Q: What does r2SCAN+rVV10 give for the reaction O-MoOCl3* + H2O → O-MoCl3(OH)2* (addition across a double bond; following O-H* + MoOCl4 → O-MoOCl3* + HCl; the grafted Mo is bonded to one O of the surface) on hydroxylated α-cristobalite SiO2(101) with 4.9 single silanols per nm² (1.63 nm² cell)?
A: The ZPE(TS) − ZPE(adsorbed state) is -0.12 eV, the zero-point vibrational contribution to the energy of the activated complex, relative to the separated reactants is 0.00 eV, the ZPE(adsorbed state before reaction) − ZPE(separated reactants) is 0.13 eV and the ΔE_ZPE of the product state, referenced to the separated reactants is 0.07 eV.

Task: estimate the r2SCAN+rVV10 result for the reaction Ge2H6(g) → Ge2H5* + H* (dissociative adsorption) at neighbouring atoms of two dimers in one row (bare Si and bare Si) on 2×1-reconstructed Si(001), otherwise H-terminated (2.36 nm² cell) (remark: the saddle may be that of another motion).
Answer: ZPE(TS) − ZPE(adsorbed state) -0.03 eV and zero-point vibrational contribution to the energy of the activated complex, relative to the separated reactants -0.02 eV